DFT results

According to DFT (PBEsol), monoclinic Zn<sub>2</sub>Pd<sub>3</sub>AgCa<sub>4</sub> (C2, #5) has a bulk modulus of 65 GPa.
At the DFT (PBEsol) level, tetragonal AlIr<sub>6</sub>Fe (P4/mmm, #123) (spin spiral with a rotation angle of 120°) shows a mean distance to the nearest neighbour of 2.663 Å.